Computed values

Formula, Space group, System, Method, Remark, Electron-phonon resistivity at 300 K [micro-ohm cm], measured
trigonal TaMoCN, P3m1, -, r2SCAN meta-GGA, -, 33.6, -
tetragonal HfZrCN, P4/mmm, -, DFT (PBEsol), -, 12.5, -
α-zirconium, P6₃/mmc, at 4 GPa, DFT (PBEsol), -, 48.3, Zr (P63/mmc) at ambient pressure: resistivity 42.9 μΩ cm (298 K)
Ti2CN, P4/mmm, 1 + 1 superlattice, DFT (PBEsol), -, 14.0, -
MoP, P-6m2, at 2 GPa, DFT (PBEsol), -, 9.9, -
cubic silver (Ag), Fm3̄m, -, r2SCAN meta-GGA, -, 1.8, resistivity 1.59 μΩ cm (DC)
bcc vanadium, -, +0.75% biaxial strain in the (110) plane, r2SCAN meta-GGA, doubtful, 30.6, "unstrained V (Im-3m): resistivity 19.9 μΩ cm (295 K, ideal, residual resistivity subtracted)"
trigonal V₃MoAl₂N₂, P3m1, -, DFT (PBEsol), -, 44.4, -
HfTiSi2, P4/mmm, -, DFT (PBEsol), -, 55.6, -
ε-hafnium dihydride, I4/mmm, "+1.6% biaxial strain in the (001) plane, other dimensions held", r2SCAN meta-GGA, -, 13.3, -
Al2CGe, P63/mmc, -, DFT (PBEsol), doubtful, 34.1, -
hexagonal SrZn₅, P6/mmm, on the lattice of SrAg5, DFT (PBEsol), -, 32.6, -
fcc lithium metal, -, -, DFT (PBEsol), -, 9.8, "Li (bcc, Im-3m): resistivity 8.5 μΩ cm"
B2 ScCu, Pm-3m, on the lattice of ScPt, r2SCAN meta-GGA, -, 26.2, -
rhombohedral In₂PAs, R3̄m, -, DFT (PBEsol), -, 28.1, -
CaF2-type platinum dialuminide, -, -, DFT (PBEsol), doubtful, 6.8, -